{"formula": "(2×2)-O_hcp/Ru(0001) at θ_O = 0.25", "case": "P atom (in PH2; bonded to 2 H, and to 3 Ru of the surface) of reacted PH3 (split into PH2 (on Ru) and H (on Ru)), at a coverage of 0.99/nm²", "xc": "PBEsol ΔSCF on r2SCAN+rVV10 geometries", "remark": "not checked against measurements; other products may be lower", "ΔEB(P 2p3/2) relative to P bound to 3 H in PH3(g), with the adsorbate-free work function φ added to the Fermi-referenced EB [eV]": -2.17}
{"formula": "β-Si3N4(0001) slab with 6.0 NH2 and 6.0 NH surface sites per nm²", "case": "reaction N-SiH3* + NH2 → N-SiH2* + NH3 (hydrogen abstraction by a radical; following N-H* + SiH3(NiPr2) → N-SiH3* + HNiPr2; the grafted Si is bonded to one NH of the surface), slab area 1.50 nm² per cell", "xc": "HSE06-D3(BJ)//r2SCAN+rVV10 with a CCSD(T) cluster correction", "remark": "not checked against measurements; no other adsorption site was searched", "binding energy of the reactant to the surface (negative if bound) [eV]": -0.08}
{"formula": "electron-impact ion-pair formation from gas-phase VOCl2 giving VCl2⁺ and O⁻", "xc": "ωB97M-V//ωB97X-D3(BJ)", "remark": "not checked against measurements; unsure, as CCSD(T) disagrees", "thermochemical onset at 0 K [eV]": 13.14}
{"formula": "CuAl2", "sg": "I4/mcm", "case": "free-standing 0.99 nm thick (110) film, 9 atomic layers, both faces Al-terminated and cut 1.35 Å above the next Al layer, with 4.9 F atoms/nm² adsorbed in an ordered layer on the top face, 300 K, current along [001]", "xc": "RPBE on rescaled r2SCAN geometries", "remark": "not checked against measurements", "conductance per unit width in the ballistic limit (Fermi energy shifted by -0.2 eV) [G₀/nm]": 6.71, "conductance per unit width in the ballistic limit (Fermi energy shifted by -0.1 eV) [G₀/nm]": 7.37, "conductance per unit width in the ballistic limit (Fermi energy shifted by +0.1 eV) [G₀/nm]": 6.49, "conductance per unit width in the ballistic limit (Fermi energy shifted by +0.2 eV) [G₀/nm]": 6.28}
{"formula": "TaMoN", "sg": "No. 129", "case": "r2SCAN-optimized geometry", "xc": "HSE06 + Boltzmann transport with a constant mean free path", "remark": "not checked against measurements; the lattice has imaginary phonons at 295 K in one or more functionals", "three-axis average of the transverse orbital MR at a field-mean free path product of 100 T nm [%]": 1.3, "three-axis average of the transverse orbital MR at a field-mean free path product of 1000 T nm [%]": 34, "longitudinal orbital MR (three-axis average, field × mean free path = 100 T nm) [%]": 0.59, "longitudinal orbital MR (three-axis average, field × mean free path = 1000 T nm) [%]": 5.9}
{"formula": "Rh(211) with adsorbed BF2", "xc": "rev-vdW-DF2", "remark": "this method missed its lab check", "formation energy taking HF(g), BH3(g) and H2(g) as reference states [eV]": -3.71}
{"formula": "OH adsorbed on a free sheet of graphene", "case": "coverage 0.77 per nm², intact", "xc": "RPBE-D3//r2SCAN+rVV10", "remark": "not checked against measurements", "binding energy to the surface (negative if bound) [eV]": -0.59}
{"formula": "dissociative electron attachment to gas-phase MnCl(CO)2 producing MnCl(CO)⁻ and CO", "xc": "CCSD(T)//ωB97X-D3(BJ)", "remark": "not checked against measurements", "thermochemical onset at 0 K [eV]": -0.61}